Simulation summary

compound & space group & system & theory & remark & maximum zone-center phonon frequency (no LO-TO splitting) [cm^-1] \\
\hline
cubic BaLu$_2$Se$_4$ & Fd$\bar{3}$m, no. 227 & - & r2SCAN+D3(BJ)-ATM & without LO-TO splitting & 202 \\
tetragonal LaCoNiAs$_2$ & I$\bar{4}$m2, no. 119 & [001] axis strained uniaxially by -2% & MACE-MPA-0 (machine-learned potential) & without LO-TO splitting & 231 \\
cubic Mg$_4$ZnCd$_3$Hg$_4$ & P$\bar{4}$3m, no. 215 & - & PET-OMAD-S (machine-learned potential) & without LO-TO splitting & 211 \\
monoclinic Hg$_2$Zn$_2$STe$_3$ & Pm, no. 6 & at p = 2 GPa & r2SCAN meta-GGA & without LO-TO splitting & 253 \\
Heusler Co2MnSb & Fm-3m & at 6 GPa & CHGNet 0.3.0 (machine-learned potential) & without LO-TO splitting & 153 \\
rhombohedral Zn$_5$S$_2$SeTe$_2$ & R3m, no. 160 & - & Stillinger-Weber (force field) & without LO-TO splitting & 440 \\
monoclinic InAl$_3$Ga$_2$N$_6$ & Cm, no. 8 & - & r2SCAN meta-GGA & without LO-TO splitting & 758 \\
orthorhombic MgCd$_2$ZnTe$_4$ & Amm2, no. 38 & - & DFT (PBEsol) & without LO-TO splitting & 257 \\
triclinic AlZn$_2$SbSO$_5$ & P1, no. 1 & constrained to the ScZn$_2$SbSO$_5$ lattice & r2SCAN meta-GGA & without LO-TO splitting & 594 \\
CdZnSn2Bi4 & I-4 & at 4.5 GPa & PET-OMat-S (machine-learned potential) & without LO-TO splitting & 186 \\
orthorhombic Rb$_2$LiBi & Cmcm, no. 63 & +2% equibiaxial strain in (001) & r2SCAN meta-GGA & without LO-TO splitting & 404 \\
rhombohedral ordered AlSe$_{0.5}$S$_{0.5}$ & R3m, no. 160 & - & PET-MAD-S 1.6+D3(BJ) (machine-learned potential) & without LO-TO splitting & 454 \\